Computed values

1. CaZn$_{2}$O$_{3}$ (space group Immm), P = 5 GPa: DFT-HSE06 calculated smallest direct gap 3.770 eV
2. In$_{4}$Ga$_{2}$Te$_{3}$Se$_{3}$ (space group P3m1): PET-MAD-S 1.6+D3(BJ) (machine-learned potential) lowest optical phonon at the zone centre (negative if imaginary) 14.39 cm⁻¹
3. PbSnSeTe (space group P2/m): DFT-r2SCAN formation energy -0.43 eV per atom
4. Ca$_{2}$Sc$_{2}$O$_{5}$ (space group P4/mmm): DFT-HSE06 (remark: doubtful) hole mass (harmonic mean over directions) 1.143 m_e
5. BaGeS$_{2}$O$_{8}$ (space group R$\bar{3}$m): DFT-PBEsol formation energy -1.84 eV per atom
6. Pd3InSn2 (space group P-6m2): PET-OMat-S (machine-learned potential) (remark: without LO-TO splitting) highest zone-center phonon 225 cm⁻¹
7. IrTeBr (space group R3m): rVV10 volume 26.6 Å³ per atom
8. ordered In$_{0.4}$Ga$_{0.6}$P$_{0.8}$Sb$_{0.2}$ (space group Cm), uniaxial strain ∥ [010]: +2.4%, transverse dimensions constant: DFT-PBEsol calculated smallest direct gap 0.561 eV
9. Pt$_{3}$Pd$_{4}$Ge$_{4}$ (space group P3m1), same cell size and shape as Pt$_{3}$Ni$_{4}$Ge$_{4}$: DFT-PBEsol density of states within about 0.4 eV of the Fermi level 0.349 states/eV per atom
10. Sr$_{2}$Zn$_{2}$As$_{3}$ (space group C2/m), (001) plane strained biaxially by -2.4%: DFT-r2SCAN longest distance from Sr to its first shell of neighbours 3.449 Å, strain normal to the (001) plane 1.694 %
11. TiBi$_{2}$ScO$_{6}$ (space group R3): DFT-r2SCAN (remark: doubtful: a missing or small moment may come from starting with too little spin, or none) density of states within about 0.2 eV of the Fermi level 0.208 states/eV per atom
12. ordered Rb$_{1.5}$K$_{0.5}$CuSb (space group Pm): DFT-r2SCAN electron effective mass 0.46 electron masses
13. BaB2O3F2 (space group P31m): DFT (LDA) (remark: doubtful: it includes the strain energy of another functional's geometry) formation energy -3.27 eV per atom
14. Rb$_{2}$Sn$_{2}$O$_{3}$ (space group R$\bar{3}$m), +1.2% shear deformation between [1$\bar{1}$00] and [0001]: optB88-vdW energy relative to the unstrained cell 0.211 meV/atom, shear stress 0.154 GPa
15. Fe2CoMn3Ni2 (space group R3m): PET-OMat-S (machine-learned potential) volume 10.7 Å³ per atom
16. LiY$_{2}$Cu$_{2}$ (space group P4/mbm), P = 2 GPa: r2SCAN+rVV10 volume 20.4 Å³ per atom
17. Ni$_{3}$O$_{4}$ (space group Cmmm), +3% equibiaxial strain in (001), other strain components zero: PET-OMAD-S (machine-learned potential) energy relative to the unstrained cell 17.61 meV/atom, mean in-plane stress, positive in tension 9.421 GPa
18. Mn$_{2}$PbAl (space group P4/mmm): DFT-PBEsol (remark: doubtful: the cells may differ in a second way, such as a distortion that only some of them made, so their differences needn't come from the stated change) magnetic moment 1.47 μB per atom
19. Ba$_{3}$GeAlSn$_{2}$ (space group Imm2), [100] axis strained uniaxially by -4.5%: MS-PBEl density of states within about 0.2 eV of the Fermi level 0.513 states/eV per atom
20. MgRePd6 (space group I4mm): DFT-PBEsol volume 14.6 Å³ per atom
21. Ti$_{2}$PtNiSi$_{2}$ (space group R3m): DFT-PBEsol formation energy -0.87 eV per atom
22. As2 Cu1 Fe1 O6 (space group R3): DFT-PBEsol formation energy -1.02 eV per atom
23. FeCu$_{7}$ (space group I4/mmm), same cell size and shape as FePd$_{7}$: DFT-r2SCAN density of states within about 0.2 eV of the Fermi level 0.378 states/eV per atom, spin polarisation near the Fermi level -22.46 %, largest spin moment on one atom 3.484 μB
24. SrBi$_{2}$SnO$_{6}$ (space group R3): DD-r2SCANH calculated smallest direct gap 4.750 eV